DFT results

Task: estimate the r2SCAN+U result for Ra2CeTaO6 (C2/m).
Answer: local magnetic moment on Ce 0.93 μ_B

Task: estimate the r2SCAN+U result for CrRhSbO6 (P42nm).
Answer: local magnetic moment on Cr 2.30 μ_B and local magnetic moment on Rh -0.39 μ_B

Task: estimate the r²SCAN result for Ni3AgN (Pm-3m).
Answer: local magnetic moment on Ni 0.37 μ_B and local magnetic moment on N 0.12 μ_B

Task: estimate the r2SCAN+rVV10 result for CeSI (cerium sulfide iodide) (Pbca).
Answer: local magnetic moment on Ce 0.99 μ_B

Q: What does r²SCAN give for Na3Mn2ZrSe6 (C2/m)?
A: The local magnetic moment on Mn is 4.22 μ_B and the local magnetic moment on Zr is 0.06 μ_B.

Q: What does r²SCAN give for CrRu4Ga3 (I4/mmm)?
A: The local magnetic moment on Cr is 2.49 μ_B and the local magnetic moment on Ru is -0.31 μ_B.

Task: estimate the r²SCAN result for ZrTiZnIn (P4mm).
Answer: local magnetic moment on Zr 0.09 μ_B and local magnetic moment on Ti 0.86 μ_B

Q: What does r²SCAN give for ScRu4ZnGa2 (P4/mmm)?
A: The local magnetic moment on Sc is -0.07 μ_B and the local magnetic moment on Ru is 0.49 μ_B.

Q: What does r²SCAN give for K3PuO4(OH)2·2H2O (P21/c)?
A: The local magnetic moment on Pu is 0.95 μ_B.

Q: What does r2SCAN+rVV10 give for KNpSn2Cl8 (P-1)?
A: The local magnetic moment on Np is 3.69 μ_B.

Q: What does r²SCAN give for CrNi5Cu2 (I4/mmm)?
A: The local magnetic moment on Cr is 2.32 μ_B.

Task: estimate the r²SCAN result for KCuHF6 (P1).
Answer: local magnetic moment on Cu 0.59 μ_B